First-principles data

Crystal  Theory  Remark  Result
single W adatom on the Cu(100) surface alloy with 25 at.% Ti in the outermost layer  RPBE  not checked against measurements; the adatom is metastable, as it's lower once it enters or rearranges the surface; it may sink or react before it hops; the added element's arrangement is assumed  adatom migration barrier for hopping in the most favourable direction 0.503 eV; activation energy for adatom exchange with a surface atom 0.111 eV
Fe adatom on Rh(111)  r²SCAN+rVV10  this method missed its lab check on barriers; the slab's magnetism may be an artefact  adatom migration barrier for hopping in the most favourable direction 0.194 eV